We ran HSE06 hybrid DFT on O interstitial near the o-Hf0.5Zr0.5O2(100)/a-SiO2 interface (on the amorphous SiO2 side of interface 2 at 0.8 Å, 1 O + 1 Si neighbours in the +2 state and 1 Hf + 2 Si in the -2 state) (remark: one site in one model; shallow levels aren't counted; includes a wider rearrangement of the stack; its rebonding leaves an atom further out short of a bond) and found that its lowest-energy charge state with the Fermi level at the valence-band maximum of orthorhombic Hf0.5Zr0.5O2 is 2 e and its preferred charge state with EF at the bottom of the conduction band of orthorhombic Hf0.5Zr0.5O2 is -2 e.